LiZrPtIn in F-43m / PET-OMat-S (machine-learned potential) / longitudinal speed of sound in a polycrystal 4.586 km/s / transverse speed of sound in a polycrystal 2.550 km/s / elastic Debye temperature 325.7 K
half-Heusler HfIrBi in F-43m / DFT-LDA / longitudinal speed of sound in a polycrystal 3.994 km/s / transverse speed of sound in a polycrystal 2.005 km/s / elastic Debye temperature 242.3 K
ordered Hf0.5Zr1.5ZnN in Cm, no. 8 / GGA-PBEsol / longitudinal speed of sound in a polycrystal 5.023 km/s / transverse speed of sound in a polycrystal 2.542 km/s / elastic Debye temperature 339.9 K
Ta3VPt4 in I4/mmm / GGA-PBEsol / longitudinal speed of sound in a polycrystal 4.938 km/s / transverse speed of sound in a polycrystal 2.714 km/s / elastic Debye temperature 362.1 K